Compound	Symmetry	Case	expt.	Theory	Remark	Conduction band minimum below the vacuum level [eV]
rock-salt GaN	Fm-3m	(001) surface, 6.4 Å film	GaN (wurtzite, P63mc): electron affinity = 4.1 eV (298 K)	HSE06	-	4.60
BiGeSbTe4	R3m	nanosheet, 1L	-	HSE06	doubtful	4.02
ZnSiN2	R3m	(11-20) surface, 7.7 Å film	-	PBE	-	4.32
tetragonal γ-lithium aluminum oxide(001) surface	-	9.4-Å-thick slab	-	HSE06@PBE	-	2.19
ordered Mg0.75Zn0.25O(110) surface	P4/mmm	6.3-Å-thick slab	-	HSEsol	-	1.85
ordered Sb2S1.5Te1.5	Cm	nanosheet, number of layers: 2	-	rev-vdW-DF2	doubtful	5.53
delta-cesium lead triiodide(010) surface	Pnma	4.8-Å-thick slab	-	HSE06@PBE	-	2.61
ZnCl2	Pna21	(010) surface, 15.6 Å film	-	HSE06@PBE	-	3.54
body-centered tetragonal zinc(II) oxide(100) surface	-	11.1-Å-thick slab	ZnO (wurtzite, P63mc): electron affinity = 4.35 eV	LDA	-	4.92
Cu2S2Se2W	Fmm2	nanosheet, number of layers: 2	-	PBE+D3(BJ)	doubtful	3.87
MgSSeZn(11-20) surface	P3m1	16.1-Å-thick slab	-	LDA	-	4.21
ordered AlP0.2As0.8(100) surface	Imm2	6.0-Å-thick slab	-	HSE06@PBE	-	4.88
Pb3S2Se(110) surface	I4/mmm	11.9-Å-thick slab	-	PBE0@PBE	-	2.82
Cd2S2SeZn(010) surface	Imm2	12.2-Å-thick slab	-	PBE	-	4.19
Cs2SnF6 (cesium hexafluorostannate)	P-3m1	(11-20) surface, 9.4-Å-thick slab	-	PBE+D3(BJ)	-	2.60
As2Se3 (arsenic selenide)	C2/m	nanosheet, 1L	-	HSE06	-	4.22
NaNbS2(10-10) surface	P63/mmc	5.9-Å-thick slab	-	PBE	-	4.03
B1 rubidium fluoride(001) surface	-	23.0-Å-thick slab	-	r2SCAN	-	0.33
ordered Cd0.5Zn0.5Se(11-20) surface	P3m1	6.2-Å-thick slab	-	PBEsol	-	3.92
GeSbScTe4	R3m	nanosheet, number of layers: 2	-	rev-vdW-DF2	doubtful	4.62
ZrSSe	P3m1	sheet, 2 layers	-	PBE+D3(BJ)	-	5.22
Br6PbZr	P312	nanosheet, number of layers: 3	-	HSE06@PBE	-	3.54
B6NP5	-	nanosheet	-	PBEsol	-	3.98
rock-salt barium telluride(110) surface	Fm-3m	12.5-Å-thick slab	BaTe (cubic, Fm-3m): electron affinity = 1.43 eV (298 K)	PBEsol	-	2.69